Within HSE06, the Cl_O defect in a-In-Ga-Zn-O with a cation ratio of In:Ga:Zn = 3:2:1 (on a host O site, original nearest neighbours Ga (1.88 Å), Ga (1.89 Å), In (2.25 Å) and In (2.29 Å)) (remark: a learned potential made the glass; not checked against measurements; one site in one model; includes a lasting rearrangement of the glass) is found to have a Fermi level, counted upwards from the conduction band minimum, at which the ion takes two electrons and parts into a neutral O vacancy and a distant ion (charge +1) of 0.73 eV.

amorphous InGaZnO₄ (quenching rate = 3 K/ps) with one O atom replaced by F (original local environment of the O site: 1 Zn at 1.96 Å, 1 Ga at 2.02 Å, 2 In at 2.19 and 2.26 Å) was studied in r²SCAN (remark: a learned potential made the glass; not checked against measurements; one site in one model), where its Fermi level, counted upwards from the conduction band minimum, at which the ion takes two electrons and parts into a neutral O vacancy and a distant ion (charge +1) equals 0.86 eV.

amorphous gallium zinc oxide (1:1 Ga:Zn) with one O replaced by F (fourfold O site in the pristine host, with Ga at 1.83 Å and Zn at 1.97, 2.07 and 2.31 Å) was studied in r²SCAN (remark: a learned potential made the glass; not checked against measurements; one site in one model), where its Fermi level, counted upwards from the conduction band minimum, at which the ion takes two electrons and parts into a neutral O vacancy and a distant ion (charge +1) equals 0.24 eV.

the F_O defect in a-In-Ga-Zn-O with a cation ratio of In:Ga:Zn = 4:1:1 (fourfold O site in the pristine host, with Zn at 1.96 Å and In at 2.09, 2.14 and 2.20 Å) was studied in HSE06 (remark: a learned potential made the glass; not checked against measurements; one site in one model), where its Fermi level, counted upwards from the conduction band minimum, at which the ion takes two electrons and parts into a neutral O vacancy and a distant ion (charge +1) equals 0.86 eV.

F on O's site in amorphous In-Ga-Zn oxide (In:Ga:Zn = 1:4:1) (at an O site originally bonded to Ga at 1.80 Å, Ga at 1.81 Å, Ga at 2.03 Å) was studied in HSE06 (relaxed in HSE06) (remark: a learned potential made the glass; not checked against measurements; one site in one model), where its Fermi level, counted upwards from the conduction band minimum, at which the ion takes two electrons and parts into a neutral O vacancy and a distant ion (charge +1) equals -0.18 eV.

the Cl_O defect in a-In-Ga-Zn-O with a cation ratio of In:Ga:Zn = 4:2:3 (at an O site with original In–O bond lengths of 2.07, 2.10 and 2.17 Å) was studied in r²SCAN (remark: a learned potential made the glass; not checked against measurements; one site in one model), where its Fermi level, counted upwards from the conduction band minimum, at which the ion takes two electrons and parts into a neutral O vacancy and a distant ion (charge +1) equals 0.98 eV.

Within r²SCAN, F on O's site in amorphous Ga-Zn oxide (Ga:Zn = 2:1) (at an O site originally bonded to Ga at 1.82 Å, Ga at 1.84 Å, Zn at 1.95 Å) (remark: a learned potential made the glass; not checked against measurements; one site in one model; a lower form exists; includes a lasting rearrangement of the glass) is found to have a Fermi level, counted upwards from the conduction band minimum, at which the ion takes two electrons and parts into a neutral O vacancy and a distant ion (charge +1) of 0.08 eV.

Within DD-PBE0, F on O's site in amorphous In-Ga-Zn oxide (In:Ga:Zn = 1:1:2) (at an O site originally bonded to Zn at 1.97 Å, In at 2.12 Å, In at 2.17 Å, In at 2.30 Å) (remark: a learned potential made the glass; not checked against measurements; one site in one model) is found to have a Fermi level, counted upwards from the conduction band minimum, at which the ion takes two electrons and parts into a neutral O vacancy and a distant ion (charge +1) of -0.19 eV.